Simulation summary

Q: What does LDA give for CoFe7 (Im-3m)?
A: The mean density of states in a window of roughly ±0.2 eV centred on E_F is 0.927 states/eV per atom, the spin polarization around the Fermi energy is 22.41 % and the largest atomic spin magnetic moment is 2.239 μ_B.

Q: What does PBE give for Hf2SnBaO6 (Amm2) (+1.5% strain along [100], no Poisson relaxation) (remark: doubtful)?
A: The strain energy is 2.660 meV per atom.

Task: estimate the rev-vdW-DF2 result for 2H-BaMnO3 (P63/mmc) (remark: not the ground state).
Answer: net magnetization 0.60 μB per atom

Q: What does PW91 give for ZrAl2SrO6 (P4/mmm)?
A: The directionally averaged hole effective mass (harmonic mean) is 0.788 m_0.

Task: estimate the r²SCAN result for PZT 50/50 (Pmm2).
Answer: volume 13.8 Å³/atom

Task: estimate the LAK result for TaNb2VO8 (Cmm2).
Answer: mean density of states in a window of roughly ±0.4 eV centred on E_F 0.260 states/eV per atom, spin polarization around the Fermi energy 83.83 % and largest atomic spin magnetic moment 2.326 μ_B

Q: What does LAK give for wurtzite manganese(II) oxide (NM calculation) (remark: doubtful: it includes the strain energy of another functional's geometry)?
A: The ΔE vs. FM start is 2662 meV per Mn atom.

Q: What does r²SCAN give for Ti2FeMgO6 (P1)?
A: The theoretical band gap on the k-point mesh, which may exceed the true gap (0 if below 0.1 eV) is 0.71 eV.

Q: What does PBEsol give for In2PAs (I-42d) (+1.5% uniaxial strain along [001])?
A: The volume is 26.8 Å³/atom.

Q: What does PW91 give for Sc3InN4 (P4/mmm)?
A: The volume is 12.0 Å³/atom.

Task: estimate the rev-vdW-DF2 result for ZnSnS2 (P-6m2) (at 1 gigapascals).
Answer: relative volume change -4.704 %

Task: estimate the PET-OMat-S (machine-learned potential) result for layered perovskite distrontium ruthenate (I4/mmm) (+3% (100) biaxial strain).
Answer: strain energy 16.60 meV per atom and mean in-plane stress (negative in compression) 5.968 GPa

Task: estimate the GW (G0W0@PBE) result for rutile HfO2 (P42/mnm).
Answer: theoretical bandgap energy 5.66 eV
In the lab, HfO2 (monoclinic, P21/c) shows a band gap of 5.8 eV.

Q: What does GFN1-xTB (tight binding) give for ordered In0.5Ga0.5N (P3m1) (uniaxial strain ε = -3% along [1-100])?
A: The volume is 14.8 Å³/atom.

Q: What does PBE give for Ba8As4OH2 (I4/mmm) (+1% strain along [001], no Poisson relaxation)?
A: The theoretical bandgap energy is 0.78 eV.

Q: What does LDA give for cubic barium titanate?
A: The theoretical direct gap E_g,dir is 1.822 eV.
Experiment gives it a band gap of 3.41 eV (thermal gap from high-temperature equilibrium conductivity (above 600 C), conductivity minimum vs PO2).